Simulation summary

a free-standing (100) film of 6 cation layers cut from polar orthorhombic (Pca21) ZrO2, polar axis c, 1×2 cell, bare, doped with 1 Ta for Zr and 1 N for O per 51 Å² cell, dopants in the middle layers by r²SCAN+rVV10 (remark: not checked against measurements; the doped film is only metastable) -> solution energy (taking up monoclinic TaON and giving off monoclinic ZrO2) 0.540 eV per Ta, magnitude of the change on doping in the vacuum-level step 0.03 eV